Within AM05, Hᵢ[0] in YTi₂Ga₄ (space group I4/mmm) (28 atoms per supercell) is found to have a density of states within about 0.4 eV of the Fermi energy of 0.704 states/eV per atom.
The (100) surface of ZrO2 (space group Pca21) (10.5 Å film) was studied in PBE0@PBE (remark: doubtful: a label or description may not fit the structure that was computed), where its electron affinity (EA) equals 2.71 eV. Measurements on ZrO2 (phase not stated) find an electron affinity of 2.5 eV.
Within optB88-vdW, a (110) slab of marshite (copper monoiodide) (6.3 Å slab) is found to have an IP of 5.05 eV. When CuI (F-43m) is measured, the ionisation energy is 6 eV (photoemission threshold).
Within PBE+D3(BJ), ordered GaTe₀.₅Se₀.₅ (space group P6₃mc) is found to have a harmonic average of the effective mass of holes over crystal directions of 0.138 m0.